Simulation summary

At the DFT (LDA) level, a (001)-oriented surface of HfOS (P213) (t_film = 5.6 Å) (remark: doubtful: it includes the strain energy of another functional's geometry) shows a surface energy of 1.6 J/m2.
At the DFT-PBEsol level, a (010)-oriented surface of TaNbSb2 (Imm2) (t_film = 5.6 Å) shows a mean distance to the nearest neighbour of 2.790 Å, a distance between the film's outermost nuclei of 4.811 Å and a shortest distance between two atoms of 2.675 Å.
At the DFT-PBE level, Al3InBP5 (Cm) shows a volume of 20 Å³/atom.
At the rSCAN level, HfZr2SnO8 (P-1) shows a hole mass (harmonic mean over directions) of 1.832 m_e.